According to r2SCAN meta-GGA, Si on the Al site (Si_Al) in Co2FeAl in No. 225 (1 in 8) has a total spin magnetic moment of the cell of 41.01 μB and a largest atomic spin magnetic moment of 2.977 μB.